Simulation summary

rutile GeO2 in P42/mnm, Si on Ge's site next to a vacancy of Ge, charge -2, C1 symmetry, atom: the defect's Si, with 6 O as neighbours
functional: r2SCAN
Einstein frequency along the stiffest axis (all other atoms fixed): 544 cm-1
ν̃_E (intermediate-stiffness axis, all other atoms fixed): 471 cm-1
lowest principal Einstein frequency of the atom with the rest of the lattice held fixed: 455 cm-1

SiGe (F-43m) with V on 1.56% of the Si sites (3.7×10²⁰ cm⁻³), ordered alloy, periodic array of neutral dopants, at the undoped r2SCAN lattice, no spin-orbit coupling
functional: r2SCAN
remark: not checked against measurements
mean energy of the majority-spin V d level in the valence band above the valence band edge: -0.36 eV
bottom of the majority-spin V d level in the valence band (above the valence band edge): -0.49 eV
majority-spin V d level top in the VB, measured from the VBM: -0.19 eV
filling of the majority-spin V d level in the valence band: 99 %
share on V of the majority-spin V d level in the valence band: 62 %

periclase (MgO), Al-N pair (AlMg–NO), charge +1, spin 1/2, about C2v symmetry, nucleus: Mg with 5 O at 2.05 to 2.13 Å and 1 N at 2.16 Å, 2.16 Å from the atom with the most spin, mean of 4 alike
functional: HSE06
²⁵Mg nuclear quadrupole coupling constant: 1.45 MHz
η_EFG: 0.74
spin density integrated over the atom's Voronoi cell: 0.016 electrons
p-orbital spin population in the atom's PAW sphere: 0.003 electrons
Nd↑ − Nd↓ in the atom's PAW sphere: 0.002 electrons

amorphous ternary oxide containing indium and zinc in a mole ratio of 1 to 2, In atom (bonded to 5 O at 2.09 to 2.22 Å) (the lower in coupling of 2 such), quenched structure 7, no defects
functional: r2SCAN with semicore states
remark: such values missed their lab check, which had only other elements; a learned potential made the glass
¹¹⁵In C_Q: 182 MHz

SiH3OC(CF3)(CHC(CF3)(O)) adsorbed on the Rh(100) surface
functional: rev-vdW-DF2
remark: some starts fell apart, so it may be short-lived
largest C-F bond length inside the adsorbate: 1.37 Å

the gas-phase ligand exchange BBr3 + Al(C2H5)3 → BBr2CH2CH3 + Al(C2H5)2Br
functional: PBE0-D3(BJ)//ωB97X-D3(BJ)
remark: not checked against measurements
H(products) − H(reactants) at 298 K: -137.6 kJ mol⁻¹

3C-SiC, Al-H pair (Al_Si–H_i), 3C polytype, charge 0, Cs symmetry, local vibrational mode: the 3rd highest of 3, a bend or wag of H across its bond to C, in a phonon gap
functional: r2SCAN
remark: its lab check passed, but had no case like this
harmonic vibrational wavenumber: 691 cm-1

H-passivated diamond(111) surface, with every outermost C atom capped by one H, ordered monolayer of the alkene C20H40 (C-H* + R-CH=CH2 → C-CH2CH2R*, R = octadecyl), coverage 3.65 molecules nm⁻², 1 per surface cell
functional: BEEF-vdW on rev-vdW-DF2 geometries
remark: this kind of calculation missed its lab check; such changes were mostly too negative
surface-dipole contribution to the work function change on coating (vacuum-level step, no band bending): -0.37 eV